Formula & Symmetry & Method & Remark & Result \\
\hline
orthorhombic Cu$_2$PbS$_2$Te & Imm2, orthorhombic & MACE-MPA-0 (machine-learned potential) & doubtful: it relaxed to a cell whose proportions differ from the given one's by over 8% & bulk modulus K 49 GPa \\
tetragonal In$_2$Te$_3$ & I4$_1$md, tetragonal & v2-sregTM & - & median ħω of optical transitions 4.214 eV \\